HSE03 predicts that BaSrHfTiO6 (Pmmm) (+1% biaxial strain in the (100) plane) has a computed minimum direct band gap of 3.757 eV.
PBEsol+D3 predicts that monoclinic Sn3GeSi2N8 (Pm) (-2% uniaxial strain along [001]) has a computed minimum direct band gap of 1.132 eV.
GW (G₀W₀@PBE) gives delafossite cuprous aluminate (R-3m) a computed minimum direct band gap of 3.517 eV.
HSE06@PBE predicts that rhombohedral Li4NCl (R-3m) (-1% biaxial strain in the (0001) plane) has a computed minimum direct band gap of 3.137 eV.
LAK gives CuPt-type InGaAs2 (+2.4% biaxial strain in the (0001) plane) a computed minimum direct band gap of 0.202 eV. In experiments on Ga0.5In0.5As (alloy, F-43m), the band gap is 0.72 eV (polycrystal, 300 K, direct, n = 5e16 to 2.5e18 cm-3, photoconductivity).
HSE06 gives WSeTe (P63mc) (-2.25% biaxial strain in the (0001) plane, other dimensions held) a computed minimum direct band gap of 1.766 eV.
LDA gives layered LCO (R-3m) (+1.5% uniaxial strain along [0001]) a computed minimum direct band gap of 0.879 eV.
revPBE gives t-zirconium dioxide a computed minimum direct band gap of 4.146 eV. In the lab, ZrO2 (tetragonal, P42/nmc) shows a smallest direct gap of 5.87 eV (film, nanostructure, 5 nm layers in Al2O3 nanolaminate, Al2O3 absorption subtracted, optical transmission and reflection).
HSE06@PBE gives Mg2InGa3O8 (R-3m) (+1.6% biaxial strain in the (0001) plane) a computed minimum direct band gap of 4.125 eV.
PBEsol+D3(BJ) gives Mg2SnSiAs4 (I-4) a computed minimum direct band gap of 0.995 eV.
HSE06 predicts that wurtzite magnesium telluride (at 6 GPa) has a computed minimum direct band gap of 3.788 eV. In the lab, MgTe (β, wurtzite, P63mc) at ambient pressure shows a band gap of 3.49 eV (direct).
PBEsol predicts that CaCO3 (Pnma) (+0.8% biaxial strain in the (001) plane) has a computed minimum direct band gap of 4.784 eV.